Relaxed structures from a DFT study of the etch step *Ti + *OH + HCl(g) + H2O(g) → *Ti-Cl + H2O(g) + H2O(g) (HCl turning OH into H2O, with H2O as the proton's relay) on hydroxylated anatase TiO2(001), with 4.7 terminal OH per nm²

They can include metastable forms and reference structures, such as a clean host or a free molecule. Learned potentials proposed many of the starting structures, and made any amorphous part.

A slab (ClH11O77Ti36), relaxed in r2SCAN+rVV10 with the first 63 atoms held:
125
Lattice="11.3252 0 0 0 11.3252 0 0 0 27.5" pbc="T T F"
H 8.209 0.358 6
H 1.219 0.565 6.51
H 5.074 3.08 6.616
O 7.602 0.597 6.709
H 11.316 2.146 6.725
O 0.296 0.587 6.818
O 3.492 0.589 6.821
H 3.692 1.567 6.768
H 7.426 2.144 6.76
O 11.254 3.138 6.788
O 4.137 3.077 6.883
O 7.269 3.125 6.881
O 0.017 5.879 7.621
O 3.733 5.895 7.627
O 7.56 5.909 7.598
O 11.28 9.149 7.622
O 3.805 9.166 7.598
O 7.571 9.197 7.658
Ti 11.31 4.165 8.206
Ti 3.755 10.856 8.22
Ti 7.536 10.867 8.233
Ti 3.772 4.221 8.28
Ti 7.527 4.213 8.252
Ti 11.322 10.812 8.269
Ti -0.001 7.499 8.414
Ti 3.772 7.538 8.405
Ti 7.549 7.511 8.417
O 5.666 11.151 8.643
O 1.909 3.917 8.657
O 9.411 4.004 8.693
O 9.453 11.131 8.65
O 5.644 4.198 8.778
O 5.663 7.532 8.775
O 9.434 7.519 8.785
O 1.884 7.566 8.78
O 1.871 10.9 8.752
O 3.765 3.738 10.233
O 7.541 3.722 10.218
O 11.323 3.737 10.187
O 7.551 11.246 10.197
O 11.315 11.25 10.237
O 3.781 11.277 10.204
O 3.774 7.502 10.328
O 7.546 7.479 10.333
O 11.324 7.494 10.337
Ti 1.874 3.714 10.639
Ti 9.431 3.734 10.633
Ti 5.655 11.305 10.639
Ti 9.438 11.298 10.65
Ti 5.659 3.75 10.664
Ti 1.887 7.501 10.727
Ti 5.658 7.518 10.728
Ti 9.437 7.509 10.728
Ti 1.89 11.271 10.658
O 1.876 1.839 11.058
O 5.665 1.846 11.059
O 9.434 1.844 11.06
O 1.883 5.615 11.093
O 5.657 5.631 11.125
O 9.435 5.617 11.103
O 1.894 9.389 11.119
O 5.66 9.404 11.093
O 9.427 9.398 11.096
O 1.861 11.292 12.649
O 5.671 11.293 12.611
O 9.441 11.295 12.638
O 1.877 3.718 12.67
O 5.655 3.724 12.693
O 9.437 3.727 12.683
O 1.891 7.503 12.693
O 5.655 7.521 12.698
O 9.428 7.511 12.679
Ti 1.873 9.407 13.032
Ti 5.668 9.413 13.021
Ti 9.43 9.416 13.025
Ti 1.881 1.85 13.104
Ti 5.657 1.837 13.087
Ti 9.435 1.87 13.097
Ti 1.883 5.592 13.115
Ti 5.662 5.594 13.126
Ti 9.432 5.61 13.128
O 7.549 9.401 13.421
O 11.316 9.375 13.424
O 3.77 9.451 13.401
O 3.764 1.824 13.524
O 7.556 1.817 13.515
O 3.774 5.64 13.542
O 11.314 1.816 13.554
O 0.005 5.613 13.552
O 7.534 5.617 13.565
O 5.668 1.509 15.002
O 9.437 5.925 15.041
O 9.434 9.411 14.981
O 1.879 9.452 14.979
O 5.658 9.474 14.967
O 1.882 1.679 15.076
O 9.419 1.706 15.096
O 1.912 5.802 15.076
O 5.628 5.778 15.108
Ti 7.545 9.397 15.344
Ti 11.317 9.388 15.34
Ti 3.772 9.459 15.3
Ti 0.001 1.423 15.529
Ti 3.78 1.417 15.511
Ti 7.551 1.393 15.486
Ti 3.771 6.09 15.511
Ti 11.324 6.055 15.535
Ti 7.55 6.06 15.551
O 3.782 7.772 16.005
O 0.032 7.779 16.13
O 7.501 7.78 16.133
O 3.744 11.059 16.139
O 7.578 11.055 16.126
O 11.297 11.084 16.104
O 7.278 2.485 16.946
O 11.296 5.015 16.934
O 3.973 2.397 16.97
H 7.586 4.051 17.045
O 7.629 5.041 16.969
O 0.01 2.446 17.064
H 11.313 4.031 17.08
H 3.808 3.326 17.241
H 6.375 2.443 17.301
Cl 3.684 5.24 17.615
H 11.132 2.051 17.917
